Calculated properties

Formula  Space group  Functional  Result
PdCuAu  I4mm  r2SCAN  4d-projected local density of states at the Fermi level per eV per palladium atom 0.28; 3d-projected local density of states at the Fermi level per eV per copper atom 0.13; 5d-projected local density of states at the Fermi level per eV per gold atom 0.086
La₂Au₆In  P3̄m1  r2SCAN  5d-projected local density of states at the Fermi level per eV per lanthanum atom 0.89; 4f-projected local density of states at the Fermi level per eV per lanthanum atom 0.11; 5d-projected local density of states at the Fermi level per eV per gold atom 0.067; 5s-projected local density of states at the Fermi level per eV per indium atom 0.098; 5p-projected local density of states at the Fermi level per eV per indium atom 0.49
In₂SnBi  P4/mmm  r2SCAN+rVV10  5s-projected local density of states at the Fermi level per eV per indium atom 0.14; 5p-projected local density of states at the Fermi level per eV per indium atom 0.25; 5s-projected local density of states at the Fermi level per eV per tin atom 0.080; 5p-projected local density of states at the Fermi level per eV per tin atom 0.42; 6s-projected local density of states at the Fermi level per eV per bismuth atom 0.032; 6p-projected local density of states at the Fermi level per eV per bismuth atom 0.52
ZrTi₂Rh  Immm  r2SCAN  4d-projected local density of states at the Fermi level per eV per zirconium atom 0.53; 3d-projected local density of states at the Fermi level per eV per titanium atom 0.90; 4d-projected local density of states at the Fermi level per eV per rhodium atom 0.37